Computed values

nickel monoboride [Cmcm, #63], temperature: 1600; PET-MAD, by classical dynamics; average linear CTE (300–1600 K, MD with a universal MLIP): 16.3 10⁻⁶/K